When wurtzite GaP [P63mc] is calculated with PBEsol, the E_form is -0.40 eV/atom. Experimentally, GaP (cubic, F-43m) has a formation enthalpy of -102 kJ/mol.

We ran HSE06 on V2TiS4Se2 [P-3m1, #164] (remark: doubtful: it includes the strain energy of another functional's geometry) and found that its E_form is -1.11 eV/atom.

When AlCoF6 [R-3, #148] is calculated with SCAN+rVV10 (remark: doubtful: it includes the strain energy of another functional's geometry), the E_form is -3.00 eV/atom.

We ran LDA on InZnAgSe3 [Cm, #8] (remark: doubtful: it includes the strain energy of another functional's geometry) and found that its E_form is -0.44 eV/atom.